We ran GW (G0W0@PBEsol) on K$_{2}$Te [Fm$\bar{3}$m] (under biaxial strain of -2% in the (001) plane) and found that its calculated band gap is 3.7 eV.
When rutile F$_{2}$Mg (under 4 GPa pressure) is calculated with DFT (PBE), the calculated band gap is 6.8 eV. When F2Mg (P42/mnm) at ambient pressure is measured, the optical gap is 11.8 eV (single crystal).
We ran PBEsol+SOC on NbSi$_{2}$Zr [R$\bar{3}$m] and found that its calculated band gap is 0.0 eV.
We ran LAK on Br$_{4}$K$_{2}$Pt [P4/mmm] (under biaxial strain of -2% in the (001) plane) and found that its calculated band gap is 1.7 eV.
We ran DFT (PBEsol) on cubic SrF2 [Fm-3m] (at 6 GPa) and found that its calculated band gap is 7.3 eV.
We ran DFT (PBEsol) on BaCu2S2 [I4/mmm] (+3% biaxial strain in the (001) plane) (remark: doubtful: the gap is so narrow that the bands may be crossed or inverted) and found that its calculated band gap is 0.1 eV. As measured, unstrained BaCu2S2 (α, Pnma) has a band gap of 2.3 eV.
When WN [P63/mmc] is calculated with SCAN, the calculated band gap is 0.0 eV.
We ran GFN1-xTB (tight binding) on wurtzite BP (under biaxial strain of +2.4% in the (11$\bar{2}$0) plane, other dimensions fixed) and found that its calculated band gap is 2.2 eV. In the lab, unstrained BP (zinc blende, F-43m) shows a band gap of 2.0 eV.
When NaNbO$_{2}$ [P6$_{3}$/mmc] is calculated with PBE0@PBE, the calculated band gap is 2.9 eV.
We ran HSE06@PBE on F$_{3}$Ir [R$\bar{3}$c] and found that its calculated band gap is 3.0 eV.
When CsCl-type HgLu is calculated with optB88-vdW, the calculated band gap is 0.0 eV.
We ran GW (G0W0@PBE) on BaHgO2 [R-3m] (-1.5% biaxial strain in the (0001) plane, other dimensions held) and found that its calculated band gap is 4.2 eV.